DFT results

At the ωB97M-V//ωB97X-D3(BJ) level, gaseous CHF2Cl (name: chlorodifluoromethane) shows a Cl 3p weight in the excess-electron MO of the fragmented anion of 79 %, a C 2p weight in the excess-electron MO of the fragmented anion of 13 %, a F 2p weight in the excess-electron MO of the fragmented anion of 5 % and a r.m.s. radius of the captured electron's orbital in the anion after dissociation of 1.9 Å.
According to r2SCAN, a Rh$_\text{Ti}$ center in tetragonal strontium titanium oxide (total spin moment of 3 μB in the +2 charge state and 2 μB in the +1 charge state) (remark: depends on the cell's size; may include a distortion of the host itself; such energies were too low in their lab check) has a vertical emission energy for radiative electron capture at charge state +2 of 1.33 eV and a vertical absorption energy for exciting a valence band electron to the defect at charge +2 of 0.97 eV.
According to r2SCAN+rVV10, AlN(10-10) terminated by one OH per top Al and one H per top N, loaded with 6.5 HCl/nm² (simulation cell with a 0.93 nm² cross-section parallel to the surface) (remark: a rebuilt layer, which a real surface needn't reach; from a provisional projection; the starting surface has a lower form) has a back-bond strength as mean ICOHP after modification, intact Al–N bonds of surface Al bonded to 1 added Cl of -5.11 eV.
At the harmonic transition-state theory on rev-vdW-DF2 level, the reaction Al(CH3CH(CH2)CH3)2(Cp)* → Al(CH3CH(CH2)CH3)(Cp)* + CH3CH(CH2)CH3* on Al/Cu-terminated η2-CuAl(001) (axes b < c < a) (remark: this method missed its lab check on barriers; an adsorbate's ring lies on the surface, and has nearly left its metal) shows a base-10 logarithm of the forward reaction rate constant in s⁻¹ at 200 °C of 11.3, a base-10 logarithm of the forward reaction rate constant in s⁻¹ at 300 °C of 11.8 and a base-10 logarithm of the forward reaction rate constant in s⁻¹ at 400 °C of 12.1.
According to PBEsol on HSE06 geometries, the Ge$_\text{Si}$-S$_\text{Si}$ complex in diamond cubic elemental silicon (charge +1, spin 1/2, about C3v symmetry, nucleus: Si with 4 Si at 2.35 to 2.36 Å, 5.76 Å from the atom with the most spin, mean of 3 alike) (remark: the isotropic part lacks core polarization) has an isotropic part of the ²⁹Si hyperfine tensor of -24.5 MHz and a ²⁹Si anisotropic hyperfine parameter b (with A∥ = a + 2b) of -1.13 MHz.
According to PBEsol, diffusion of O along the Σ9 (221)[1-10] symmetric tilt grain boundary of fcc Ir (remark: the same calculation in r2SCAN missed its lab check) has a segregation energy, E$_{seg}$, with respect to the most stable bulk site in Ir (negative for attraction) of -0.99 eV.
According to r2SCAN+rVV10, the reaction As(CH3)3(g) → As(CH3)2* + CH3* (dissociative adsorption; As(CH3)2 goes to the Sb atom and CH3 to the Ga atom) at two bonded surface atoms (bare Ga and bare Sb) on bare GaSb(110) surface (cell cross-section 1.58 nm² parallel to the surface) (remark: this method missed its lab check on barriers; a lower path may exist; one fragment hasn't reached its own site; other bonds change too) has an activation energy for the back reaction of 0.01 eV.
At the r2SCAN level, the Li$_\text{Zn}$-Li$_\text{i}$ complex in wurtzite zinc(II) oxide (P6$_{3}$mc) (charge 0, Cs symmetry, local vibrational mode: the 6th highest of 8, in a phonon gap) (remark: its lab check passed, but had no case like this; the structure may be metastable in r2SCAN) shows an ω$_{harm}$ of 346 cm-1, a harmonic frequency with both of the defect's Li atoms as ⁶Li instead of ⁷Li of 349 cm-1 and a harmonic vibrational frequency with ¹⁸O substituted for ¹⁶O at an O site 1.82 Å from the defect Li atom of 340 cm-1.